Calculations on C on O's site with added F near the interface of amorphous Al2O3 on amorphous InGaZnO4 (2.8 Å into the amorphous InGaZnO4 from interface 1) with r²SCAN (remark: one site in one model; includes a wider rearrangement of the stack; an unsure charge correction; not checked against measurements) yield a binding energy relative to interstitial F 6.3 Å into amorphous InGaZnO$_4$, bound positive, Fermi level at the amorphous InGaZnO$_4$ valence band edge of 1.15 eV, a binding energy (positive if bound) relative to interstitial F 6.3 Å into the amorphous InGaZnO$_4$, Fermi level at mid-gap of amorphous InGaZnO$_4$ of 1.42 eV and a binding energy (positive if bound) relative to interstitial F 6.3 Å into the amorphous InGaZnO$_4$, Fermi level at the CBM of amorphous InGaZnO$_4$ of 1.42 eV.